Computed values

Task: estimate the r2SCAN result for Pd7 Te1 [Fm-3m].
Answer: formation energy from the elements -0.12 eV atom⁻¹

Q: What does r2SCAN give for Cr1 Ge2 [P6222] (NSP calculation)?
A: The formation energy from the elements is 0.25 eV atom⁻¹.

Q: What does r2SCAN+rVV10 give for Mo1 Te5 Ti2 V1 [P21/m]?
A: The formation energy from the elements is -0.57 eV atom⁻¹.

Task: estimate the r2SCAN+rVV10 result for Ir1 S4 Sn1 [Pm].
Answer: formation energy from the elements -0.43 eV atom⁻¹

Task: estimate the r2SCAN+rVV10 result for Rh2 Se3 [R-3c].
Answer: formation energy from the elements -0.51 eV atom⁻¹

Q: What does r2SCAN+rVV10 give for ZrSi2S6 [P21/c]?
A: The formation energy from the elements is -1.09 eV atom⁻¹.

Task: estimate the r2SCAN+rVV10 result for Y2PtP2S [P-3].
Answer: formation energy from the elements -1.49 eV atom⁻¹

Task: estimate the r2SCAN result for Ge3 Sc1 Zn2 [P3m1].
Answer: formation energy from the elements -0.27 eV atom⁻¹

Q: What does r2SCAN give for Co3 Sc2 Si5 [C2/c]?
A: The formation energy from the elements is -0.68 eV atom⁻¹.

Task: estimate the r2SCAN+U result for Mo1 O4 Ra2 [Pnma].
Answer: formation energy from the elements -2.48 eV atom⁻¹

Task: estimate the r2SCAN result for In3 La2 N5 [Cm].
Answer: formation energy from the elements -0.57 eV atom⁻¹

Q: What does r2SCAN give for Bi1 Ir2 O6 Pd1 [Cmmm]?
A: The formation energy from the elements is -0.89 eV atom⁻¹.